Simulation summary

With PBEsol+D3(BJ), we obtain for Mg₂SrBa₂As₄ (C2/m) (remark: doubtful: it includes the strain energy of another functional's geometry) a formation energy per atom of -1.09 eV/atom. Calculations on C15 Mg₂La with r²SCAN (remark: without LO-TO splitting) yield a highest phonon wavenumber at q = 0 (without LO–TO splitting) of 295 cm^-1. With HSE12, we obtain for TeOS (P2₁/m) a computed energy gap of 2.59 eV. With PET-OMat-S (machine-learned potential), we obtain for Ba (Im-3m) (ε_biax = +3% in the (001) plane, all other strains zero) an E(ε) − E(0) of 6.474 meV/atom and a half-trace of the in-plane stress tensor (compression negative) of 0.487 GPa. Calculations on B₇P₂As₃Sb₂ (R3m) ((11-20) plane strained biaxially by +1.2%) with r²SCAN yield an E(ε) − E(0) of 4.360 meV/atom and a half-trace of the in-plane stress tensor (compression negative) of 3.972 GPa. Calculations on Zn₃Hg₂S₅ (R3m) with vdW-DF3-opt1 yield an atomic volume of 21.7 Å³/atom. With HSE06+D3, we obtain for SbSeCl (C2/m) ((100) plane strained biaxially by +1%) a computed minimum direct band gap of 2.008 eV. With rVV10, we obtain for InBi₃S₆ (R3m) ((0001) plane strained biaxially by +3%) an atomic volume of 26.5 Å³/atom.